Computed values

Calculations on the (V(Hf)–V(O)) defect complex in ferroelectric orthorhombic hafnium(IV) oxide (S = 1/2 center of charge -1 and roughly C1 symmetry, on the O site coordinated by 3 Hf at 2.10 Å on average) with PBEsol on HSE06 geometries (remark: this charge is never the stable one; the electron may be partly the host's own) yield a net spin on all the Hf atoms of -0.02 electrons and a net spin on all the O atoms of 1.02 electrons.